isolated neutral Ag–Pb atom pair, lowest-energy state found, zero impact parameter, as a function of c.m. collision energy by scalar-relativistic ωB97M-V (remark: not checked against measurements) → distance of closest approach (at 300 eV) 1.021 Å, distance of closest approach (at 1000 eV) 0.764 Å, distance of closest approach (at 3000 eV) 0.561 Å
isolated neutral K–Bi atom pair, lowest-energy state found, zero impact parameter, as a function of c.m. collision energy by scalar-relativistic PBE0 (remark: not checked against measurements) → distance of closest approach (at 300 eV) 0.900 Å, distance of closest approach (at 1000 eV) 0.644 Å, distance of closest approach (at 3000 eV) 0.4506 Å
isolated neutral F–Co atom pair, lowest-energy state found, zero impact parameter, as a function of c.m. collision energy by scalar-relativistic PBE0 (remark: not checked against measurements) → distance of closest approach (at 1 eV) 1.304 Å, distance of closest approach (at 3 eV) 1.255 Å, distance of closest approach (at 10 eV) 1.144 Å, distance of closest approach (at 30 eV) 0.986 Å, distance of closest approach (at 100 eV) 0.763 Å, distance of closest approach (at 300 eV) 0.567 Å
an isolated pair of neutral S and Br atoms, lowest electronic state found, head-on collision, by centre-of-mass energy by scalar-relativistic r2SCAN (remark: not checked against measurements) → distance of closest approach (at 1 eV) 1.683 Å, distance of closest approach (at 3 eV) 1.616 Å, distance of closest approach (at 10 eV) 1.471 Å, distance of closest approach (at 30 eV) 1.277 Å, distance of closest approach (at 100 eV) 1.013 Å, distance of closest approach (at 300 eV) 0.747 Å